DFT results

r²SCAN+D3(BJ) predicts that Zr₂TiTe₆ in P3̄m1, #164 has an E_form of -0.97 eV/atom.